Computed values

- AlBi2Y6 in P-62m: r²SCAN+rVV10 volume per atom 29 Å³/atom
- LaRuP2 in P21/m: DFT (r2SCAN) average QTAIM atomic volume of La 21.6 Å3, average QTAIM atomic volume of Ru 16.2 Å3, average QTAIM atomic volume of P 21.3 Å3
- AuCsPSSe2 in C2/m: r²SCAN+rVV10 m_h* (∥ b) 0.55 m_0, [10−1] hole mass 1.4 m_0, hole effective mass along a direction 25° from [101] 5.4 m_0
- vanadium fluorophosphate in P-1: r²SCAN+U band gap pressure coefficient 0.2 meV/GPa, calculated band gap volume deformation potential -0.01 eV, calculated V(∂E_g^dir/∂V) 0.14 eV, volume scaling exponent of the magnetic moment 0.20, bulk modulus under hydrostatic loading 66.0 GPa